Calculated properties

When Mg4Rh3Zn [I4/mmm] is calculated with r²SCAN, the mean atoms-in-molecules (AIM) charge on Mg is 1.58 e, the mean atoms-in-molecules (AIM) charge on Rh is -1.83 e and the mean atoms-in-molecules (AIM) charge on Zn is -0.81 e.
We ran r²SCAN on Tl3TiOF5 [P1, no. 1] and found that its mean atoms-in-molecules (AIM) charge on Tl is 0.86 e, its mean atoms-in-molecules (AIM) charge on Ti is 2.41 e, its mean atoms-in-molecules (AIM) charge on O is -1.09 e and its mean atoms-in-molecules (AIM) charge on F is -0.78 e.
When NaHg2F5 [Cmcm, no. 63] is calculated with r²SCAN, the mean atoms-in-molecules (AIM) charge on Na is 0.91 e, the mean atoms-in-molecules (AIM) charge on Hg is 1.33 e and the mean atoms-in-molecules (AIM) charge on F is -0.71 e.
We ran r²SCAN on Au2F5 [C2/c, no. 15] and found that its mean atoms-in-molecules (AIM) charge on Au is 1.39 e and its mean atoms-in-molecules (AIM) charge on F is -0.55 e.